DFT results

## HfTiPt10 (C2/m)
r²SCAN results
mean distance d_avg of the 12 nearest atoms from the Hf site: 2.791 Å